compound  symmetry  system  functional  remark  result  experiment
1T-rhodium ditelluride (0001) surface  -  -  r2SCAN  -  *OH adsorption energy ΔE from r2SCAN 0.75 eV  -
ordered Sn₀.₈₇₅Ge₀.₁₂₅O₂  C2  -  r2SCANh  -  crystallographic density D_x 7.05 g/cm³; ΔE vs. competing phases 37 meV per atom  -
chromium aluminum carbide MAX phase  -  -  r2SCAN, quasi-harmonic to first order  -  r2SCAN-calculated average linear thermal expansivity at T = 300 K 9.3 ppm/°C; mean α_L (r²SCAN, 300–1000 K) 11.1 ppm/°C; average Grüneisen parameter at 300 K (r2SCAN) 1.51; r2SCAN thermal pressure coefficient at 300 K 4.36 MPa/K  linear thermal expansion coefficient 13.3 10⁻⁶/K (211 MAX phase, polycrystal, dilatometry)
Fe₂Mg₂Ge₂N  C2/m  -  r2SCAN  -  mean atomic volume 14.6 A^3/atom  -
AlZnON  P3m1  -  r2SCAN  -  bulk modulus K 181 GPa  -
Ta7Mo5  P4/mmm  slab: large  r2SCAN  -  H adsorption energy (r2SCAN) -0.994 eV  -
indium(I) iodide  Cmcm  -  optB86b-vdW  -  ΔE_f -0.49 eV atom⁻¹  formation enthalpy -116.3 kJ/mol (298 K)
sinoite (disilicon dinitride oxide)  -  -  HSE06  -  smallest vertical energy difference, up to 5 eV, between the electron band and the next band near the conduction band edge in HSE06 1.22 eV  -
ordered Hf₀.₂₅Ti₀.₇₅N (201) surface  Cmmm  -  r2SCAN  on (201), with the saddle 0.17 eV below the gas  DFT-r2SCAN reaction barrier for NH₃ dissociation starting from the free molecule and clean surface 0.00 eV  -
Cd2Mn3O8  C2/m  -  r2SCAN+U  the magnetic order is undecided  net magnetization 0.69 μ_B/atom  -
ordered Mg₀.₅Cd₀.₅O  R3̄m  -  HSE06  -  theoretical direct band gap 3.48 eV  -
Y2(CN2)3  R-3c  -  HSE06  -  theoretical direct band gap 5.34 eV; crystallographic density D_x 2.77 g/cm³; ΔE vs. competing phases -177 meV per atom  -
SnBeAg₂Te₄ (001) surface  I4̄2m  -  the study of adsorption in HSE06 (starting from r2SCAN's structures)  -  E_ads of CO (HSE06) -0.19 eV  -
TaNb4Ni4P4  I4/m  -  r2SCAN  -  A({001})/A_total from the Wulff construction 2.4 %  -
Mo₄W₄V (131) surface  Fmmm  -  r2SCAN  -  electron work function 4.28 eV  -
silicon monoselenide (010) surface  Cmc2₁  -  r2SCAN  -  E_vac − E_VBM 4.92 eV  -
Rh₇ScBa₈F₄₀  P1̄  -  HSE06  -  theoretical energy band gap 2.69 eV  -
Th₃Cs₂Te₆  C2/m  -  r2SCAN+rVV10  -  bulk modulus K 26 GPa  -
ZnZrCl6  P-31c  -  r2SCAN+rVV10  -  net magnetization 0.00 μ_B/atom  -
InPd₅Mn₂  P4/mmm  -  r2SCAN  -  modulus of elasticity in shear 58 GPa; Young modulus 154 GPa  -
BaCu3Sn4O12  Im-3  -  r2SCAN+U  -  mean atomic volume 11.6 A^3/atom  -
AlCu₃S₄ (114) surface  I4̄2m  -  r2SCAN  -  surface energy γ 0.69 J/m^2  -
bismuth metasilicate  Cmcm  -  r2SCAN  -  ΔE_f -1.98 eV atom⁻¹  -
SnTi₅Mg₄O₁₆ (101̄) surface  Cm  -  r2SCAN  -  surface energy γ 1.15 J/m^2  -
columbite-type magnesium metavanadate  Pbcn  -  HSE06  -  theoretical direct band gap 3.78 eV; crystallographic density D_x 4.09 g/cm³; ΔE vs. competing phases 76 meV per atom  -
Co₃Mo₂Si Laves phase (112̄0) surface  -  -  r2SCAN  -  surface energy γ 2.67 J/m^2  -
Ta₂Ca₄O₉  P3̄c1  -  HSE06  -  theoretical energy band gap 6.31 eV  -
Nb4W2Mo3  I4/mmm  slab: large  r2SCAN  +0.76 eV on another face  C adsorption energy (r2SCAN) 0.40 eV  -
Zn₂CaF₆  Pbcn  -  r2SCAN  -  ΔE_f -3.14 eV atom⁻¹  -
LiTa6O15  Pmc21  -  r2SCAN  -  theoretical energy band gap 0.00 eV  -
TaHfC  Pnma  point defect Oᵢ  revTPSS  -  binding energy of an extra oxygen atom to the host lattice 4.17 eV; effective volume of one added oxygen atom 0.7 Å3; M_tot(host cell + one O atom) − M_tot(host cell) 0.00 Bohr magnetons  -
Co₂CaB₂  I4/mmm  -  r2SCAN  -  modulus of elasticity in shear 85 GPa; Young modulus 204 GPa  -